Calculated properties

Within HISS, vanadium (V, which isn't a vacancy) on Ga's site in zinc-blende GaAs [F-43m] (net spin 2 μB at charge 0 and 3 μB at charge -1) (remark: such values missed their lab check) is found to have a relaxation energy (charge 0, from the geometry of charge -1) of 0.19 eV, a Huang Rhys factor (charge 0, from the geometry of charge -1) of 12, an effective phonon energy (charge 0, along the 0/-1 configuration coordinate) of 15 meV, a relaxation energy (charge -1, from the geometry of charge 0) of 0.18 eV, a Huang Rhys factor (charge -1, from the geometry of charge 0) of 11 and an effective phonon energy (charge -1, along the 0/-1 configuration coordinate) of 15 meV.
Substitutional As on the N site (AsN) in β-silicon nitride (on the N site with 3 Si neighbours at a mean 1.74 Å, net spin 1 μB at charge +1 and 0 μB at charge 0, in a metastable form at charge +1) was studied in DFT (r2SCAN) (remark: one charge is never the lowest (negative U); from an extrapolated curve; such values missed their lab check), where its relaxation energy (charge +1, from the geometry of charge 0) equals 0.80 eV and its Huang Rhys factor (charge +1, from the geometry of charge 0) equals 18.
Within HISS, a Zn-on-Ga antisite defect (ZnGa) in monoclinic IGZO [P2/m] (with its cations ordered, net spin 1 μB at charge 0 and 0 μB at charge -1) (remark: such values missed their lab check) is found to have a relaxation energy (charge 0, from the geometry of charge -1) of 1.06 eV, a Huang Rhys factor (charge 0, from the geometry of charge -1) of 31, an effective phonon energy (charge 0, along the 0/-1 configuration coordinate) of 29 meV, a relaxation energy (charge -1, from the geometry of charge 0) of 1.31 eV, a Huang Rhys factor (charge -1, from the geometry of charge 0) of 36 and an effective phonon energy (charge -1, along the 0/-1 configuration coordinate) of 33 meV.
Within HISS, the B-vacancy pair (BGa–VGa) in gallium nitride (net spin 3 μB at charge 0 and 2 μB at charge -1, in a metastable form at charge -1) (remark: the spin is unsure; such values missed their lab check) is found to have a relaxation energy (charge 0, from the geometry of charge -1) of 0.69 eV, a Huang Rhys factor (charge 0, from the geometry of charge -1) of 16, an effective phonon energy (charge 0, along the 0/-1 configuration coordinate) of 37 meV, a relaxation energy (charge -1, from the geometry of charge 0) of 0.72 eV, a Huang Rhys factor (charge -1, from the geometry of charge 0) of 16 and an effective phonon energy (charge -1, along the 0/-1 configuration coordinate) of 40 meV.
Ir in an interstitial position (Irᵢ) in 4H-silicon carbide (net spin 1 μB at charge 0 and 0 μB at charge -1) was studied in hybrid DFT (HSE06) (remark: such values missed their lab check), where its relaxation energy (charge 0, from the geometry of charge -1) equals 0.52 eV, its Huang Rhys factor (charge 0, from the geometry of charge -1) equals 17, its effective phonon energy (charge 0, along the 0/-1 configuration coordinate) equals 27 meV, its relaxation energy (charge -1, from the geometry of charge 0) equals 0.55 eV, its Huang Rhys factor (charge -1, from the geometry of charge 0) equals 18 and its effective phonon energy (charge -1, along the 0/-1 configuration coordinate) equals 28 meV.
Within DD-r2SCAN, interstitial C in alpha-Al2O3 [R-3c] (net spin 0 μB at charge +2 and 1 μB at charge +1, in a metastable form at charge +2) (remark: the same atoms are lower as another defect; one charge is never the lowest (negative U); such values missed their lab check) is found to have a relaxation energy (charge +2, from the geometry of charge +1) of 2.00 eV, a Huang Rhys factor (charge +2, from the geometry of charge +1) of 24, an effective phonon energy (charge +2, along the +2/+1 configuration coordinate) of 79 meV and an effective phonon energy (charge +1, along the +2/+1 configuration coordinate) of 59 meV.
Substitutional W on the Hf site (WHf) in monoclinic HZO [Pc] (net spin 3 μB at charge -1 and 2 μB at charge -2) was studied in hybrid DFT (HSE06) (remark: one charge is never the lowest (negative U); from an extrapolated curve; such values missed their lab check), where its relaxation energy (charge -2, from the geometry of charge -1) equals 1.01 eV and its Huang Rhys factor (charge -2, from the geometry of charge -1) equals 33.
Within DD-r2SCAN, substitutional Mn on the Zn site (MnZn) in zinc oxide (net spin 4 μB at charge +1 and 5 μB at charge 0) (remark: such values missed their lab check) is found to have a relaxation energy (charge +1, from the geometry of charge 0) of 1.09 eV, a Huang Rhys factor (charge +1, from the geometry of charge 0) of 18, an effective phonon energy (charge +1, along the +1/0 configuration coordinate) of 60 meV, a relaxation energy (charge 0, from the geometry of charge +1) of 1.28 eV, a Huang Rhys factor (charge 0, from the geometry of charge +1) of 24 and an effective phonon energy (charge 0, along the +1/0 configuration coordinate) of 52 meV.